According to HSE06, a pair made of substitutional Sn and substitutional Se in diamond cubic Si (charge +1, spin 1/2, about C3v symmetry, nucleus: Si with 3 Si at 2.34 Å and 1 Se at 2.51 Å, with the most spin, mean of 3 alike) (remark: probably depends on the cell's size) has a net spin on the atom (in its Voronoi cell) of 0.125 electrons, a net s spin on the atom (in its PAW sphere) of 0.004 electrons and a net p spin on the atom (in its PAW sphere) of 0.043 electrons.
At the r2SCAN on HSE06 geometries level, Co at the Hf position in ordered Hf0.5Zr0.5O2 [Pc] (polar orthorhombic phase, Hf and Zr in alternate (001) planes, charge -3, spin 1, about C1 symmetry, nucleus: Co with 3 O at 2.02 to 2.09 Å, part of the defect and with the most spin) shows a net spin on the atom (in its Voronoi cell) of 2.020 electrons.
At the r2SCAN on HSE06 geometries level, Hg at the Si position in 4H-SiC [P63mc] (4H polytype, charge +1, spin 3/2, on the hexagonal site of Si, about C3v symmetry, nucleus: Si with 4 C at 1.86 to 1.88 Å, 1.86 Å from the atom with the most spin, mean of 3 alike, the lower in isotropic coupling's size of 2 such) shows a net spin on the atom (in its Voronoi cell) of 0.007 electrons.
According to PBEsol on HSE06 geometries, substitutional Cr in diamond-cubic Ge (at the measured lattice, charge -1, spin 3/2, about C3v symmetry, nucleus: Ge with 4 Ge at 2.45 to 2.46 Å, 6.17 Å from the atom with the most spin, mean of 6 alike) (remark: may be spin-contaminated; sensitive to the k-mesh) has a net spin on the atom (in its Voronoi cell) of -0.010 electrons.